* pilsenite (Bi4Te3): r2SCAN + SOC (remark: The undoped crystal's own electrons and holes change the coefficient by 10 μV/K or more up to 10¹⁹ per cm³ at 300 K, up to 10²⁰ at 600 K and up to 10²⁰ at 900 K, and the second set's often at heavier doping and lower temperature too. Those values, of which some even have their sign reversed, hang on the overlap, and on giving electrons and holes the same relaxation time. r2SCAN can close a real gap) Seebeck coefficient α at room temperature without doping -92 μV/K, Seebeck coefficient α at 600 K without doping -73 μV/K, Seebeck coefficient α at 900 K without doping -54 μV/K
* LiCaAs [Pnma], at 300 K: r2SCAN meta-GGA frequency at 50% cumulative lattice thermal conductivity 78 cm⁻¹, frequency at 90% cumulative lattice thermal conductivity 133 cm⁻¹
* rock-salt barium selenide, 600 K: r2SCAN+rVV10 κ_lat 4.1 W m⁻¹ K⁻¹, k_L (no isotope scattering) 4.2 W m⁻¹ K⁻¹, phonon thermal conductivity for a grain size of 100 nm 3.1 W m⁻¹ K⁻¹, thermal diffusivity due to phonons 3.6 mm²/s, isochoric volumetric heat capacity 1.14 MJ/(m³ K), anharmonic phonon line width in % of frequency (heat-capacity-weighted average) 2.7
* Sr4RuO6 [R-3c], at 300 K: r2SCAN meta-GGA lattice contribution to the thermal conductivity along a within one grain of size 100 nm 2.9 W m⁻¹ K⁻¹, grain-interior phonon thermal conductivity parallel to b at 100 nm grain size 2.9 W m⁻¹ K⁻¹, κ_L ∥ c (within one 100 nm grain) 3.8 W m⁻¹ K⁻¹
* rhombohedral zinc aluminum oxide ZnAl10O16 [R3m], holes: r2SCAN + SOC (remark: The holes are so heavy that they may hop rather than move in bands, which the calculation assumes) S (900 K, doping 1e+18 cm⁻³) 855 μV/K, S (900 K, doping 1e+19 cm⁻³) 656 μV/K, S (900 K, doping 1e+20 cm⁻³) 458 μV/K, S (900 K, doping 1e+21 cm⁻³) 262 μV/K
* sederholmite (nickel(II) selenide): r2SCAN meta-GGA peak center of the strongest Raman line 165 cm⁻¹
* triclinic BaSc2P4O14 [P-1]: r2SCAN meta-GGA ΔE_f -3.0 eV per atom
* tetragonal Y4Na5Si4O16F [I-4], 300 K: r2SCAN meta-GGA lattice contribution to the thermal conductivity along a within one grain of size 100 nm 1.5 W m⁻¹ K⁻¹, grain-interior phonon thermal conductivity parallel to b at 100 nm grain size 1.5 W m⁻¹ K⁻¹, κ_L ∥ c (within one 100 nm grain) 1.8 W m⁻¹ K⁻¹
* hexagonal RbMgCO3F [P-62m]: r2SCAN meta-GGA O c-axis RMS displacement at 298 K 0.165 angstrom, O RMS displacement ⊥ c at 298 K 0.152 angstrom, F c-axis RMS displacement at 298 K 0.086 angstrom, F RMS displacement ⊥ c at 298 K 0.149 angstrom
* trigonal MoWSe2S2 [P3m1]: r2SCAN+rVV10 max. phonon frequency 462 cm⁻¹, highest LO phonon frequency at Γ 462 cm⁻¹, average phonon frequency 242 cm⁻¹, θ_D (from mean phonon frequency) 465 K, width of the largest phonon bandgap 0 cm⁻¹, phonon zero-point energy E_ZP 45.0 meV atom⁻¹
* trigonal Ba3Ge6O12N2 [P-3], electron transport: r2SCAN + SOC maximum PF/τ at room temperature 2.6 ×10¹⁰ W/(m K² s), maximum PF/τ at 600 K 7.3 ×10¹⁰ W/(m K² s), maximum PF/τ at 900 K 13 ×10¹⁰ W/(m K² s)
* Be3N2 [Ia-3]: r2SCAN meta-GGA vibrational free energy F_vib at T = 50 K 118 meV atom⁻¹, vibrational free energy F_vib at T = 100 K 118 meV atom⁻¹, vibrational free energy F_vib at T = 200 K 117 meV atom⁻¹, vibrational free energy F_vib at T = 298 K 112 meV atom⁻¹, vibrational free energy F_vib at T = 600 K 73 meV atom⁻¹, vibrational free energy F_vib at T = 1000 K -27 meV atom⁻¹
* BaIn(BF4)F2 [P1]: r2SCAN meta-GGA static relative permittivity 9
* orthorhombic strontium magnesium germanide SrMgGe [Pnma], 600 K: r2SCAN meta-GGA a-axis phonon thermal conductivity κ_ph 1.6 W m⁻¹ K⁻¹, lattice thermal conductivity along the b axis 1.9 W m⁻¹ K⁻¹, κ_lat (c axis) 1.3 W m⁻¹ K⁻¹
* monoclinic GaInCu2Te2Se2 [C2], holes: r2SCAN + SOC (remark: The undoped crystal's own electrons and holes change the coefficient by 10 μV/K or more up to 10¹⁹ per cm³ at 600 K and up to 10¹⁹ at 900 K, and the second set's often at heavier doping and lower temperature too. Those values, of which some even have their sign reversed, hang on the gap, and on giving electrons and holes the same relaxation time. r2SCAN usually makes a gap too narrow. HSE06 gives these bands a gap of 0.84 eV) maximum PF/τ at room temperature 7.9 ×10¹⁰ W/(m K² s), maximum PF/τ at 600 K 28 ×10¹⁰ W/(m K² s), maximum PF/τ at 900 K 49 ×10¹⁰ W/(m K² s)
* ZnO [F-43m], electrons: r2SCAN + SOC S (300 K, doping 1e+18 cm⁻³) -279 μV/K, S (300 K, doping 1e+19 cm⁻³) -112 μV/K, S (300 K, doping 1e+20 cm⁻³) -31 μV/K